Calculations on monoclinic C$_{14}$H$_{19}$NO in Pc with r2SCAN+rVV10 shifted to the HSE06 gap yield an optical absorption edge at 1 μm⁻¹ (direct transitions only) of 5.28 eV, a computed offset of the absorption onset above the band gap of 0.13 eV, an optical absorption edge at 10 μm⁻¹ (direct transitions only) of 5.55 eV, a linear absorption coefficient (direct transitions, 589 nm) of 0.00 per μm and a photovoltaic efficiency limit of a 0.5 μm film from direct optical transitions of 0.0 %.
Calculations on CoHfBr6 in P-31c with r2SCAN+U+rVV10 shifted to the HSE06 gap yield an optical absorption edge at 1 μm⁻¹ (direct transitions only) of 3.67 eV, a computed offset of the absorption onset above the band gap of 0.07 eV, an optical absorption edge at 10 μm⁻¹ (direct transitions only) of 4.33 eV, a linear absorption coefficient (direct transitions, 589 nm) of 0.00 per μm and a photovoltaic efficiency limit of a 0.5 μm film from direct optical transitions of 0.6 %.